{"formula": "neutral Li atom interacting with a neutral Pd atom in vacuum", "case": "lowest electronic state found, interaction energy divided by the bare nuclear Coulomb repulsion", "xc": "scalar-relativistic r2SCAN", "remark": "not checked against measurements", "screening function at an interatomic distance of 0.8 Å": 0.0249, "screening function at an interatomic distance of 0.9 Å": 0.0170, "screening function at an interatomic distance of 1 Å": 0.0114, "screening function at an interatomic distance of 1.1 Å": 0.00749, "screening function at an interatomic distance of 1.2 Å": 0.00482, "screening function at an interatomic distance of 1.3 Å": 0.00298}
{"formula": "the aqueous oxidation of the Si-Si bond of Si(SiH3)(SnH3)(OH)-SiH3 (a cluster model of SiGeSn) by HO2⁻", "case": "3 further explicit waters, etchant at 1 mol/L, multistep oxidation", "xc": "LC-ωPBE-D3(BJ)/SMD//B3LYP-D4", "remark": "this method missed its lab check; the change with temperature is unreliable; a lower path may exist", "common logarithm of the transition-state theory (TST) rate per bond per second in 1 molar etchant at 80 °C": 1.3}
{"formula": "H-covered Si(001)-(2×1) with rebonded SB step edges, apart from the reacting sites", "case": "reaction AsH3(g) → AsH2* + H* (dissociative adsorption) at two neighbouring rebonded atoms at a step's foot (bare Si and bare Si), cell cross-section 4.73 nm² parallel to the surface", "xc": "r2SCAN+rVV10", "remark": "not checked against measurements", "adsorption energy before reaction, E(adsorbed) − E(separated) [eV]": -0.66, "energy of reaction, from isolated reactants to product [eV]": -2.72}
{"formula": "bare m-ZrO2(001) with adsorbed SiCl4", "case": "coverage 0.93 per nm², reacted: split into SiCl3 (on O and Zr) and Cl (on Zr), 1 Si-Cl bond opened", "xc": "rev-vdW-DF2//r2SCAN+rVV10", "remark": "not checked against measurements; the surface is metastable, as it has a lower form; other products may be lower", "reaction energy for chemisorption from the gas, with reaction at the surface (negative = exothermic) [eV]": -2.94}
{"formula": "the reaction Al(CH3)2Cl* + TiBr4* → Al(CH3)2BrCl* + TiBr3* on Al-terminated γ-TiAl(110)", "xc": "harmonic transition-state theory on RPBE//rev-vdW-DF2", "remark": "may include the slab's own magnetism; the program warned about an electronic state; close to its periodic image, so may depend on the cell's size; only an estimate, as no saddle converged; further bonds break past the saddle", "log10(kf/s⁻¹) at 200 °C, per site at unit coverages": -1.1, "log10(kf/s⁻¹) at 300 °C, per site at unit coverages": 1.1, "log10(kf/s⁻¹) at 400 °C, per site at unit coverages": 2.7, "log10 of the backward rate constant in site⁻¹ s⁻¹ at 300 °C and unit coverages": -0.4}
{"formula": "neutral Ne atom interacting with a neutral Sc atom in vacuum", "case": "lowest potential curve found, separated-atom asymptote set to zero", "xc": "scalar-relativistic r2SCAN", "remark": "not checked against measurements", "potential energy of interaction with the atoms 0.9 Å apart [eV]": 69.76, "potential energy of interaction with the atoms 1 Å apart [eV]": 47.41, "potential energy of interaction with the atoms 1.1 Å apart [eV]": 31.96, "potential energy of interaction with the atoms 1.2 Å apart [eV]": 21.08, "potential energy of interaction with the atoms 1.3 Å apart [eV]": 13.64, "potential energy of interaction with the atoms 1.4 Å apart [eV]": 8.707}
{"formula": "intermediate in the aqueous cleavage of the Si-O bond of Si(OH)3-OZr(OH)3 (a cluster model of a silicate of Zr) by F⁻", "case": "3 further explicit waters, etchant at 1 mol/L, associative path; at this point: adduct", "xc": "ωB97M-V/SMD//B3LYP-D4", "bond order (Wiberg) of the Si–O linkage to the departing fragment": 0.48, "IAO-derived charge of the silicon center [e]": 1.90, "leaving-oxygen IAO charge [e]": -0.85, "WBI of the newly formed Si–F bond": 0.48}
{"formula": "gaseous Se(NHMe)2", "case": "name: bis(methylamido)selenium", "xc": "PBE0-D3(BJ)//ωB97X-D3(BJ)", "remark": "not checked against measurements", "VIE [eV]": 8.35, "adiabatic ionization potential [eV]": 7.47}
{"formula": "gas-phase dissociative ionization e⁻ + SnEt2Cl → SnEt2⁺ + Cl + 2 e⁻", "xc": "B2GP-PLYP-D3(BJ)//ωB97X-D3(BJ)", "remark": "not checked against measurements", "thermochemical threshold Eth(0 K) [eV]": 10.38}
{"formula": "gas-phase reaction PbEt4 → PbEt3 + Et", "xc": "PBE0-D3(BJ)", "reaction enthalpy for bond cleavage at 298 K [kJ/mol]": 204.7, "reaction entropy at 298 K and 1 bar [J/(mol K)]": 179}
{"formula": "low-density a-InGaZnO4 (ρ = 4.75 g/cm³)", "case": "Zn atom (neighbours O at 1.89, 1.92, 2.00 and 2.05 Å; nearest metal Ga at 2.99 Å), pristine, quenched model 5", "xc": "r2SCAN ΔSCF", "remark": "not checked against measurements; a learned potential made the glass", "core-electron binding energy shift ΔCEBE of Zn 2p from the Zn mean in the defect-free film [eV]": -0.20}
{"formula": "bare (-111)-oriented monoclinic HfO2 surface", "case": "ordered monolayer of the phosphonic acid C18H39O3P (R-PO(OH)2 → RPO3H* + H*, R = octadecyl, H* on a surface anion), packing density 2.29 molecules/nm², 1 per supercell", "xc": "r2SCAN+rVV10 on rev-vdW-DF2 geometries", "remark": "not checked against measurements; protons moved, so the layer isn't quite the equation's product", "reaction energy per molecule relative to the uncoated surface and gas-phase molecules (negative = favorable) [eV]": -5.37}
{"formula": "gas-phase reaction Hf(MeCp)2Me(OMe) + H2O → Hf(MeCp)2Me(OH) + MeOH", "xc": "CCSD(T)//PBE0-D3(BJ)", "remark": "not checked against measurements", "ΔH_rxn at 298 K [kJ/mol]": 13.4}
{"formula": "zinc-blende InP", "sg": "F-43m", "case": "Re on In's site", "xc": "r2SCAN+rVV10 with HSE06 band edges", "remark": "spin-orbit coupling matters here, and is left out; less sure for a partly filled d or f shell; a charge may not be stable", "(2+/1+) double donor level above the valence band [eV]": 0.23, "(2+/1+) double donor level below the conduction band [eV]": 1.19}
{"formula": "non-crystalline In–Ga–Zn oxide with [In]:[Ga]:[Zn] = 5:1:6", "case": "O atom (bonded to 1 In and 3 Zn; 3.87 Å from the defect) at an O vacancy holding two H (charge +2; as one H on metal and a hydroxyl; the missing O was bonded to 2 In and 1 Ga; nearest metals Ga at 1.7 Å, In at 2.1 Å, Zn at 3.2 Å, In at 3.3 Å and Zn at 3.4 Å)", "xc": "LAK on r2SCAN geometries", "remark": "such values missed their lab check; a learned potential made the glass", "¹⁷O quadrupole coupling C_Q (eQV_zz/h) [MHz]": 2.98}
{"formula": "Si3≡Si• center with its central Si replaced by N near the interface between HfO2 and Si(001)", "case": "0.7 Å from the bottom HfO2/Si(001) interface (interface 2), on the Si side", "xc": "HSE", "remark": "one site in one model", "net spin moment of the cell at charge 0 [Bohr magnetons]": 0.00, "d_min of the N atom (bond to Si, q = 0) [Å]": 1.827, "intrinsic atomic orbital (IAO) partial charge of N in charge state 0 [e]": -0.99}